First-principles data

Calculations on the (112) surface of Fe3B4 [Immm] with DFT (r2SCAN) yield a meta-GGA (r2SCAN) adsorption energy for *O of -0.76 eV, a meta-GGA (r2SCAN) adsorption energy for *N of -0.65 eV and a difference in adsorption energies (N minus O) at the r²SCAN level of 0.111 eV.
With DFT (r2SCAN), we obtain for a (011) slab of BaIn2 [Imma] a meta-GGA (r2SCAN) adsorption energy for *O of -0.57 eV.
Calculations on a (121) slab of MoO3Y [Pnma] with DFT (r2SCAN) yield a meta-GGA (r2SCAN) adsorption energy for *O of -2.19 eV.
Calculations on a (110) slab of cubic CdMn7O12 with DFT (r2SCAN) yield a meta-GGA (r2SCAN) adsorption energy for *O of 1.464 eV, an E_ads of OOH (r2SCAN) of 3.12 eV and an E_ads(O) − E_ads(OOH) (r²SCAN) of -1.65 eV.
With DFT (r2SCAN), we obtain for a (100) slab of Rh2Sc6Sn [Immm] a meta-GGA (r2SCAN) adsorption energy for *O of -3.52 eV, an E_ads of CO (r2SCAN) of -2.73 eV and an E_ads(O) − E_ads(CO) (r²SCAN) of -0.796 eV.
Calculations on the (110) surface of quadruple perovskite SrCu3Fe4O12 [Im-3] with DFT (r2SCAN) yield a meta-GGA (r2SCAN) adsorption energy for *O of 2.583 eV, an E_ads of OOH (r2SCAN) of 3.49 eV and an E_ads(O) − E_ads(OOH) (r²SCAN) of -0.91 eV.
Calculations on Ag3LiMg [P2_1/m] with DFT (r2SCAN) (remark: −0.77 eV on another face) yield a meta-GGA (r2SCAN) adsorption energy for *O of -1.654 eV.
With DFT (r2SCAN), we obtain for a (010) slab of RbSe2Ti [C2/c] a meta-GGA (r2SCAN) adsorption energy for *O of -0.713 eV, an E_ads of OOH (r2SCAN) of 2.48 eV and an E_ads(O) − E_ads(OOH) (r²SCAN) of -3.20 eV.
Calculations on the (110) surface of D03 Fe3Ga [Fm-3m] with DFT (r2SCAN) yield a meta-GGA (r2SCAN) adsorption energy for *O of -1.075 eV.
Calculations on a (111) slab of β-tungsten monoboride [Cmcm] with DFT (r2SCAN) yield a meta-GGA (r2SCAN) adsorption energy for *O of -0.857 eV.
With DFT (r2SCAN), we obtain for a (301) slab of Fe5Ir4 [I4/mmm] a meta-GGA (r2SCAN) adsorption energy for *O of -0.84 eV, a meta-GGA (r2SCAN) adsorption energy for *N of -0.47 eV and a difference in adsorption energies (N minus O) at the r²SCAN level of 0.365 eV.
With DFT (r2SCAN), we obtain for the (110) surface of Co2HfGa [Fm-3m] a meta-GGA (r2SCAN) adsorption energy for *O of -2.28 eV, a meta-GGA (r2SCAN) adsorption energy for *C of 1.11 eV and a difference in adsorption energies (C minus O) at the r²SCAN level of 3.395 eV.
With DFT (r2SCAN), we obtain for a (001) slab of Hf2InMo [P4/mmm] a meta-GGA (r2SCAN) adsorption energy for *O of -2.72 eV, a meta-GGA (r2SCAN) adsorption energy for *C of 0.46 eV and a difference in adsorption energies (C minus O) at the r²SCAN level of 3.173 eV.
Calculations on the (112) surface of HoAgBi2 [P4/nmm] (slab: large) with DFT (r2SCAN) yield a meta-GGA (r2SCAN) adsorption energy for *O of -0.79 eV.
Calculations on HgPPt5 [P4/mmm] with DFT (r2SCAN) yield a meta-GGA (r2SCAN) adsorption energy for *O of 0.082 eV, an E_ads of OOH (r2SCAN) of 3.05 eV and an E_ads(O) − E_ads(OOH) (r²SCAN) of -2.97 eV.
Calculations on a (11-21) slab of Mo2C (dimolybdenum carbide) [P-31m] with DFT (r2SCAN) yield a meta-GGA (r2SCAN) adsorption energy for *O of -1.97 eV, a meta-GGA (r2SCAN) adsorption energy for *N of -2.19 eV and a difference in adsorption energies (N minus O) at the r²SCAN level of -0.221 eV.
Calculations on a (001) slab of IrLaSc [P4/nmm] with DFT (r2SCAN) yield a meta-GGA (r2SCAN) adsorption energy for *O of -2.02 eV, a meta-GGA (r2SCAN) adsorption energy for *N of -1.73 eV and a difference in adsorption energies (N minus O) at the r²SCAN level of 0.288 eV.
Calculations on a (101) slab of MnPaSi [Pnma] with DFT (r2SCAN) yield a meta-GGA (r2SCAN) adsorption energy for *O of -3.25 eV, a meta-GGA (r2SCAN) adsorption energy for *N of -2.95 eV and a difference in adsorption energies (N minus O) at the r²SCAN level of 0.299 eV.
With DFT (r2SCAN), we obtain for a (11-1) slab of Al4Mo [Cm] a meta-GGA (r2SCAN) adsorption energy for *O of -2.381 eV.
With DFT (r2SCAN), we obtain for a (010) slab of GeTi5 [Cmmm] a meta-GGA (r2SCAN) adsorption energy for *O of -3.674 eV.
Calculations on a (10-10) slab of C2GaV3 [P6_3/mmc] with DFT (r2SCAN) yield a meta-GGA (r2SCAN) adsorption energy for *O of -1.434 eV.
Calculations on the (510) surface of Fe7Al3 [C2/m] with DFT (r2SCAN) yield a meta-GGA (r2SCAN) adsorption energy for *O of -0.72 eV, a meta-GGA (r2SCAN) adsorption energy for *N of -0.53 eV and a difference in adsorption energies (N minus O) at the r²SCAN level of 0.19 eV.
With DFT (r2SCAN), we obtain for a (221) slab of Be5Co3 [Cmmm] a meta-GGA (r2SCAN) adsorption energy for *O of -1.822 eV.
With DFT (r2SCAN), we obtain for the (0001) surface of Fe6Ga2Al [P-3m1] (slab: large) a meta-GGA (r2SCAN) adsorption energy for *O of -0.509 eV.
With DFT (r2SCAN), we obtain for a (013) slab of FeNi2 [Immm] (slab: large) a meta-GGA (r2SCAN) adsorption energy for *O of -0.472 eV.
Calculations on a (112) slab of AgPmSb2 [P4/nmm] with DFT (r2SCAN) yield a meta-GGA (r2SCAN) adsorption energy for *O of -0.301 eV, an E_ads of OOH (r2SCAN) of 2.54 eV and an E_ads(O) − E_ads(OOH) (r²SCAN) of -2.84 eV.
With DFT (r2SCAN), we obtain for the (11-23) surface of CeAg3Te3 [R-3] a meta-GGA (r2SCAN) adsorption energy for *O of 0.426 eV, an E_ads of OOH (r2SCAN) of 2.80 eV and an E_ads(O) − E_ads(OOH) (r²SCAN) of -2.38 eV.
With DFT (r2SCAN), we obtain for a (001) slab of Au5La2Sn3 [P-4m2] (slab: large) a meta-GGA (r2SCAN) adsorption energy for *O of -0.46 eV, an E_ads of OOH (r2SCAN) of 3.32 eV and an E_ads(O) − E_ads(OOH) (r²SCAN) of -3.78 eV.
With DFT (r2SCAN), we obtain for a (010) slab of Mn2Nd [Ama2] a meta-GGA (r2SCAN) adsorption energy for *O of -2.78 eV, a meta-GGA (r2SCAN) adsorption energy for *N of -2.05 eV and a difference in adsorption energies (N minus O) at the r²SCAN level of 0.728 eV.
With DFT (r2SCAN), we obtain for a (112) slab of Co4Fe3Ge [P4/mmm] a meta-GGA (r2SCAN) adsorption energy for *O of -0.888 eV.
Calculations on the (114) surface of TiMn2Al5 [I4/mmm] with DFT (r2SCAN) yield a meta-GGA (r2SCAN) adsorption energy for *O of -1.957 eV.
With DFT (r2SCAN), we obtain for a (0001) slab of InSe2Ta [P-6m2] a meta-GGA (r2SCAN) adsorption energy for *O of 0.342 eV, an E_ads of OOH (r2SCAN) of 3.48 eV and an E_ads(O) − E_ads(OOH) (r²SCAN) of -3.14 eV.